Simulation summary

compound; symmetry; method; result; experiment
InGaSe2 (indium gallium selenide); #186; PET-OMAD-S+D3(BJ) (machine-learned potential); "modulus of rigidity (Hill average) 16.35 GPa; modulus of elasticity (Hill average) 42.42 GPa; stiffness matrix element C11 75.73 GPa; stiffness matrix element C12 26.94 GPa; stiffness matrix element C13 14.48 GPa; stiffness matrix element C33 56.52 GPa"; -
BeGeAs2; #156; PET-MAD-S 1.6 (machine-learned potential); "modulus of rigidity (Hill average) 47.11 GPa; modulus of elasticity (Hill average) 114.7 GPa; stiffness matrix element C11 140.2 GPa; stiffness matrix element C12 40.67 GPa; stiffness matrix element C13 22.65 GPa; stiffness matrix element C33 155.2 GPa"; -
intermetallic FeCo2Pt; #12; EAM (force field); "modulus of rigidity (Hill average) 49.22 GPa; modulus of elasticity (Hill average) 135.5 GPa"; -
intermetallic RhCo; #187; PET-OMat-S (machine-learned potential); "modulus of rigidity (Hill average) 107.6 GPa; modulus of elasticity (Hill average) 257.5 GPa; stiffness matrix element C11 300.9 GPa; stiffness matrix element C12 64.46 GPa; stiffness matrix element C13 57.27 GPa; stiffness matrix element C33 313.0 GPa"; -
Hf3Zr2N5 (hafnium zirconium nitride); #166; PET-OMat-S (machine-learned potential); "modulus of rigidity (Hill average) 135.1 GPa; modulus of elasticity (Hill average) 341.9 GPa; stiffness matrix element C11 414.6 GPa; stiffness matrix element C12 146.7 GPa; stiffness matrix element C13 172.2 GPa; stiffness matrix element C33 376.7 GPa"; -
Zn2SnGeS6; #146; PET-MAD-S 1.6+D3(BJ) (machine-learned potential); "modulus of rigidity (Hill average) 27.80 GPa; modulus of elasticity (Hill average) 75.69 GPa; max. Γ phonon freq. (computed cell) 366.1 cm⁻¹"; -
In4Se3S; #6; MACE-MPA-0+D3(BJ) (machine-learned potential); "modulus of rigidity (Hill average) 17.05 GPa; modulus of elasticity (Hill average) 42.89 GPa; Poisson's ratio (Voigt–Reuss–Hill average) 0.258"; -
Na2Ag2TeSe; #99; DFT (PBEsol); "modulus of rigidity (Hill average) 15.24 GPa; modulus of elasticity (Hill average) 40.12 GPa; stiffness matrix element C11 67.80 GPa; stiffness matrix element C12 13.33 GPa; stiffness matrix element C13 27.14 GPa; stiffness matrix element C33 57.21 GPa"; -
Mg2Zn3O5; Imm2; MACE-MPA-0 (machine-learned potential); "modulus of rigidity (Hill average) 43.33 GPa; modulus of elasticity (Hill average) 116.3 GPa; Poisson's ratio (Voigt–Reuss–Hill average) 0.342"; -
intermetallic Mo6MnFeAl4; #107; PET-OMat-S (machine-learned potential); "modulus of rigidity (Hill average) 77.07 GPa; modulus of elasticity (Hill average) 201.7 GPa; max. Γ phonon freq. (computed cell) 337.4 cm⁻¹; energy of mixing ΔE_mix (reference states: Mo3MnAl2 and Mo3FeAl2, both in space group P4mm) 0.816 meV/atom; Poisson's ratio (Voigt–Reuss–Hill average) 0.308; longitudinal acoustic velocity (polycrystalline average) 6.096 km s⁻¹"; -
SnSiO4; #20; DFT (PBEsol); "modulus of rigidity (Hill average) 15.78 GPa; modulus of elasticity (Hill average) 30.44 GPa; max. Γ phonon freq. (computed cell) 1036 cm⁻¹; longitudinal acoustic velocity (polycrystalline average) 2.915 km s⁻¹; transverse wave speed c_T in a polycrystalline solid 2.096 km s⁻¹; Debye temperature (elastic) 266.5 K"; -
intermetallic FePtNi; #156; SevenNet-l3i5 (machine-learned potential); "modulus of rigidity (Hill average) 56.41 GPa; modulus of elasticity (Hill average) 154.7 GPa; stiffness matrix element C11 305.1 GPa; stiffness matrix element C12 168.5 GPa; stiffness matrix element C13 122.9 GPa; stiffness matrix element C33 358.4 GPa"; -
La3YGe2I4; #6; PET-OMAD-S+D3(BJ) (machine-learned potential); "modulus of rigidity (Hill average) 9.98 GPa; modulus of elasticity (Hill average) 26.75 GPa; max. Γ phonon freq. (computed cell) 184.9 cm⁻¹; energy of mixing ΔE_mix (reference states: La2GeI2 and Y2GeI2, both in space group R-3m) 3.737 meV/atom; Poisson's ratio (Voigt–Reuss–Hill average) 0.340"; -
TaNbTe8 (tantalum niobium telluride); #89; PET-MAD-S 1.6 (machine-learned potential); "modulus of rigidity (Hill average) 19.14 GPa; modulus of elasticity (Hill average) 46.97 GPa; stiffness matrix element C11 70.73 GPa; stiffness matrix element C12 8.22 GPa; stiffness matrix element C13 5.36 GPa; stiffness matrix element C33 79.01 GPa"; -
Ge2Sn3SiN8; C2; SevenNet-l3i5 (machine-learned potential); "modulus of rigidity (Hill average) 58.94 GPa; modulus of elasticity (Hill average) 155.9 GPa; max. Γ phonon freq. (computed cell) 784.6 cm⁻¹; Poisson's ratio (Voigt–Reuss–Hill average) 0.323; estimated Vickers hardness (empirical correlation) 8.900 GPa; longitudinal acoustic velocity (polycrystalline average) 6.263 km s⁻¹"; -
rock-salt NaCl; -; PET-OMat-S (machine-learned potential); "modulus of rigidity (Hill average) 14.73 GPa; modulus of elasticity (Hill average) 36.57 GPa; stiffness matrix element C11 46.78 GPa; stiffness matrix element C12 11.91 GPa; stiffness matrix element C44 13.16 GPa; Poisson's ratio (Voigt–Reuss–Hill average) 0.241"; shear modulus = 15 GPa (cubic, polycrystal, 293 K), Young's modulus = 40 GPa (polycrystal, hot forged), C11 = 48.7 GPa (cubic, single crystal, 298 K), C12 = 13 GPa, C44 = 12.8 GPa (halite, single crystal, 298 K), Poisson's ratio = 0.248 (isotropic-solid value)